Simulation summary

With harmonic transition-state theory on optB88-vdW//rev-vdW-DF2, we obtain for the conversion of NH3* + Br* to NH2* + HBr* on the Si termination of C49-TiSi2(021) (cell axes a < c < b) (remark: the same calculation in rev-vdW-DF2 missed its lab check on barriers) a log10 of the forward rate constant in s⁻¹ (200 °C, per site at unit coverages) of 3.1, a log10 of the forward rate constant in s⁻¹ (300 °C, per site at unit coverages) of 4.8, a log10 of the forward rate constant in s⁻¹ (400 °C, per site at unit coverages) of 6.1 and a log10 of the backward rate constant in s⁻¹ (300 °C, per site at unit coverages) of 8.9. Calculations on the reaction GeCl2(g) + H* → GeHCl2* (insertion in a surface bond) at a surface Ge atom on H-terminated Ge(110) (1.36 nm² cell) with rev-vdW-DF2//r2SCAN+rVV10 (remark: not checked against measurements) yield an activation barrier (from the adsorbed state) of 1.22 eV, a transition-state energy (relative to the separated reactants) of 0.65 eV and a reverse barrier of 1.45 eV. Calculations on Pca2₁ Hf0.5Zr0.5O2 with 12.5% Cr on cation sites, compensated by vacancies on 3.12% of O sites (stress-free, one quasi-random Hf14Zr14Cr4O62 cell) with HSE06 (remark: not checked against measurements) yield a mean optical permittivity of 4.55. With r2SCAN+rVV10, we obtain for polar o-phase (Pca21) Hf0.5Zr0.5O2(001) with RhAl(110) top and bottom contacts shorted together (8 cation planes thick, ordered alloy, CsCl-type RhAl strained to fit the film, abrupt single-domain model, polarization counted from cubic fluorite, polarized from bottom to top, with one O vacancy in the outermost layer at the bottom interface, one per 79 Å², neutral cell, planes counted from the interface that the polarization points away from) (remark: not checked against measurements) a density of states at the Fermi level in cation plane 1 of 0.046 per eV per cation, a density of states at the Fermi level in cation plane 2 of 0.0019 per eV per cation, a density of states at the Fermi level in cation plane 3 of 0.00018 per eV per cation, a density of states at the Fermi level in cation plane 4 of 1.4e-05 per eV per cation, a density of states at the Fermi level in cation plane 5 of 3.1e-05 per eV per cation and a density of states at the Fermi level in cation plane 6 of 0.00037 per eV per cation. With r2SCAN + harmonic transition-state theory, we obtain for N migration by the interstitial mechanism in TiAl3 in I4/mmm (in the slowest direction, along [001]) (remark: not checked against measurements) a log10 of the diffusivity in m²/s (100 °C) of -28.8, a log10 of the diffusivity in m²/s (400 °C) of -18.2, a log10 of the diffusivity in m²/s (800 °C) of -13.3, an activation energy of diffusion (Arrhenius slope at 400 °C) of 1.75 eV and a log10 of the diffusion prefactor D0 in m²/s (400 °C) of -5.1. With r2SCAN+rVV10//rev-vdW-DF2, we obtain for the decomposition of surface-bound CH3O to surface-bound HCHO and hydrogen adatom on Co(0001) (remark: the same calculation in rev-vdW-DF2 missed its lab check) an activation barrier from the adsorbed reactant of 0.94 eV. Calculations on the Σ29 (423)[11-2] symmetric tilt grain boundary in rock-salt MgO with PBEsol (remark: not checked against measurements) yield a work of separation of 2.58 J/m². Calculations on AlMe2(OiPr) adsorbed on fluorinated monoclinic HfO2(001), with 7.6 bridging F per nm² (coverage 0.95 per nm², intact) with HSE06-D3//r2SCAN+rVV10 (remark: not checked against measurements; one of several forms of this termination; counts from the monomer, though the vapour can be largely dimers; the surface is metastable, as it has a lower form) yield an adsorption energy (negative if bound) of -3.02 eV. With r2SCAN with HSE06 band edges, we obtain for interstitial Ti in hexagonal La2O3 in P-3m1 (with the pure elements as reservoirs) (remark: a lower state may be missing; an unsure finite-size correction; not checked against measurements) a formation energy with Fermi level in mid gap of -0.42 eV and a most stable charge with Fermi level in mid gap of 4 e. Calculations on an O atom (bonded to 1 In, 1 Ga and 2 Zn at 1.87 to 2.32 Å) in amorphous mixed oxide of indium, gallium and zinc in the atomic proportions 1:1:4 (defect-free, quenched sample 1) with r²SCAN (remark: such values missed their lab check; a learned potential made the glass) yield a quadrupole coupling C_Q of ¹⁷O of 1.64 MHz and a field-gradient asymmetry η of 0.59. With r2SCAN+rVV10, we obtain for the band of the in-plane vibration of H bonded to three Mo (mixed with the up-and-down vibration of H bonded to three Mo; the lower in wavenumber of 2 such; one mode per cell) at the reacting site before the step Cl* + H* → HCl (earlier: HCl dissociates at a bond to H) on bare Mo(110) surface (1.1 nm² cell) (remark: such values missed their lab check in r2SCAN+rVV10) a harmonic wavenumber of 825 cm-1 and a harmonic wavenumber with D in place of H of 585 cm-1. Calculations on an In atom (bonded to 6 O; 2.79 Å from the defect) at interstitial H (charge +1; as a hydroxyl; nearest metals Ga at 2.5 Å, Ga at 2.6 Å, Ga at 2.7 Å, In at 2.8 Å and Zn at 2.8 Å) in a-InGaZnO4 (cooling rate 270 K/ps) with HSE06 on r2SCAN geometries (remark: such values missed their lab check, which had only other elements; a learned potential made the glass) yield a quadrupole coupling C_Q of ¹¹⁵In of 143 MHz. Calculations on the dissociation of adsorbed HCl into adsorbed Cl and H on Rh(111) with 7.9 preadsorbed CO per nm² (1.01 nm² cell) with r2SCAN+rVV10//rev-vdW-DF2 (remark: the same calculation in rev-vdW-DF2 missed its lab check on clean surfaces' barriers; the slab's lower magnetic state isn't used) yield an activation barrier from the adsorbed reactant of 0.17 eV and a reverse activation barrier from the separately adsorbed products of 1.14 eV. With r²SCAN, we obtain for a suspended (100)-oriented film, 1.82 nm in thickness, of Ta (tantalum metal) in #229 (11 atomic layers, 300 K, current along [011]) (remark: not checked against measurements) a ballistic conductance per width (Fermi level shifted by -0.2 eV) of 32.2 G₀/nm, a ballistic conductance per width (Fermi level shifted by -0.1 eV) of 31.1 G₀/nm, a ballistic conductance per width (Fermi level shifted by +0.1 eV) of 23.5 G₀/nm and a ballistic conductance per width (Fermi level shifted by +0.2 eV) of 21.6 G₀/nm. With PBE0-D3(BJ)//ωB97X-D3(BJ), we obtain for the gas-phase dissociative electron attachment e⁻ + TiCp(NH2)3 → TiCp(NH2)2⁻ + NH2 (remark: not checked against measurements) a thermochemical threshold energy at 0 K of 3.08 eV. With HSE06, we obtain for P on Si's site next to interstitial H in beta-Si3N4 in P63/m (net spin 1 μB at charge -1 and 0 μB at charge -2) (remark: it has rearranged away from the named sites; one charge is never the lowest (negative U); such energies were too low in their lab check) a vertical emission energy if radiative (electron capture at charge -1) of 0.43 eV, a vertical photoionization energy (electron release from charge -2) of 2.94 eV, a vertical emission energy if radiative (hole capture at charge -2) of 2.83 eV and a vertical photoionization energy (hole release from charge -1) of 5.34 eV. Calculations on ion-pair production in the gas phase (e + Ta(O)H2 → TaH2⁺ + O⁻ + e) with r2SCAN-D4//ωB97X-D3(BJ) (remark: not checked against measurements) yield a thermochemical threshold energy at 0 K of 14.59 eV. With ωB97M-V//ωB97X-D3(BJ), we obtain for the gas-phase dissociative ionization e⁻ + As(OEt) → As⁺ + OEt + 2 e⁻ (remark: not checked against measurements; an atom's spin-orbit lowering may be too small; a structure keeps a stray imaginary mode) a thermochemical threshold energy at 0 K of 12.29 eV. With ωB97M-V/SMD//B3LYP-D4, we obtain for the aqueous oxidation of the Si-Si bond of Si(SiH3)F2-SiH3 (a cluster model of silicon) by H2SO5 (3 further explicit waters, etchant at 1 mol/L, its parts already together, multistep oxidation) (remark: this method missed its lab check) a Gibbs energy barrier at 25 °C (largest rise from the reactants or any minimum reached first) of 76.3 kJ/mol and a log10 of the Eyring rate per bond in s⁻¹ (25 °C, 1 mol/L of preassociated etchant) of -0.6. Calculations on an O atom (bonded to 1 Ga and 2 Zn; 3.06 Å from the defect) at an O vacancy holding one H (charge +1; as H on metal; the missing O was bonded to 1 In, 2 Ga and 1 Zn; nearest metals Ga at 1.8 Å, Zn at 1.9 Å, In at 2.6 Å, Ga at 2.9 Å and Ga at 3.3 Å) in amorphous mixed oxide of indium, gallium and zinc in the atomic proportions 1:3:6 with HSE06 on r2SCAN geometries (remark: such values missed their lab check; a learned potential made the glass; includes a lasting rearrangement of the glass) yield a quadrupole coupling C_Q of ¹⁷O of 5.24 MHz. Calculations on [SiO(OH)3]⁻(aq) (tetrahedral, singlet) with ωB97M-V/SMD//B3LYP-D4 with 12 explicit outer waters yield a mean total intrinsic atomic orbital charge on the outer waters of -0.25 e. With PBE0-D3(BJ), we obtain for the gas-phase reaction BH2F → BHF + H (remark: not checked against measurements) a bond dissociation enthalpy at 298 K of 419.6 kJ/mol and a reaction entropy at 298 K and 1 bar of 120 J/(mol K). With ωB97M-V//ωB97X-D3(BJ), we obtain for gaseous Sn(iPr)(NMe2)3 (name: tris(dimethylamido)(isopropyl)tin) a N 2p share of the orbital emptied by vertical ionization of 78 %, a H 1s share of the orbital emptied by vertical ionization of 18 % and a root-mean-square radius of the orbital emptied by vertical ionization of 2.3 Å. Calculations on gaseous InMeF2 with PBE0-D3(BJ) yield a In-C distance (centre to ligand) of 2.118 Å, a In-F distance (centre to ligand) of 1.944 Å, an intrinsic atomic orbital charge on the central In of 1.45 e and a Bader charge on the central In of 1.71 e.